Simulation summary

Within ωB97M-V/C-PCM//B3LYP-D4, the aqueous cleavage of the Ti-O bond of Ti(OH)3-OTi(OH)3 (a cluster model of TiO2) by HF2⁻ (2 further explicit waters, etchant at 1 mol/L, a path on which the metal first binds the new group) (remark: this method missed its lab check; includes the metal's uptake of water; the metal may hold too few waters; forms with a further bridge, which can be much lower, were left out) is found to have a ΔGRC relative to isolated reactants (T = 25 °C) of -3.9 kJ mol⁻¹, a Gibbs energy of activation for TS1 measured from the separated reactants (Ti-F formation and H transfer, 25 °C) of 1.1 kJ mol⁻¹, a G(first intermediate) − G(separated reactants) at 25 °C (intermediate with the bond intact and a new non-water group on the metal) of -36.2 kJ mol⁻¹, a Gibbs energy of the Ti–F bond-forming transition state (TS2) at 25 °C measured from the reactants at infinite separation of -11.1 kJ mol⁻¹, a Gibbs energy of the 2nd intermediate with respect to the infinitely separated reactants at 25 °C (bond retained, new group other than water coordinated to the metal) of -58.7 kJ mol⁻¹ and a Gibbs free energy of TS3 (Ti-O bond cleavage) relative to the separated reactants at 25 °C of -13.4 kJ mol⁻¹. An O atom (neighbours Zn at 1.84 Å (which has 3 O), Zn at 1.89 Å (4 O), Zn at 1.94 Å (4 O); 2.89 Å from the defect) at an O vacancy (charge 0; the missing O was bonded to 1 Ga and 2 Zn; nearest metals Ga at 1.6 Å, Zn at 1.7 Å, Zn at 2.4 Å, Zn at 2.8 Å and Zn at 2.8 Å) in a-GaZnO (Ga:Zn = 1:5) (broadening width 1 eV, energies corrected to reproduce the experimental peak in ZnO) was studied in r²SCAN with half a core hole (remark: not checked against measurements; a learned potential made the glass), where its O K-edge absorption cross section at the 1st of 2 peaks equals 1.05 Mb and its O K-edge XAS intensity at the top of peak 2 of 2 (as a cross section) equals 0.52 Mb.